DFT-HSE06 gives copper on a lattice site in elemental silicon (charge +1, spin 1, about C3v symmetry, nucleus: Si with 3 Si at 2.35 to 2.36 Å and 1 Cu at 2.42 Å, 2.42 Å from the atom with the most spin) (remark: the ground state is unsure) an atomic spin population (Voronoi partitioning) of 0.050 electrons, a net s-electron spin within the atom's projector augmented-wave sphere of 0.002 electrons, a p-orbital spin population in the atom's PAW sphere of 0.013 electrons and a d-projected spin magnetization within the atom's PAW sphere of 0.004 electrons. DD-PBE0 on HSE06 geometries predicts that C on O's site in α-quartz SiO2 in P3221 (charge 0, spin 1, about C1 symmetry, nucleus: Si with 3 O at 1.61 to 1.62 Å and 1 C at 1.79 Å, 1.79 Å from the atom with the most spin, the lower in isotropic coupling's size of 2 such) has an atomic spin population (Voronoi partitioning) of 0.042 electrons.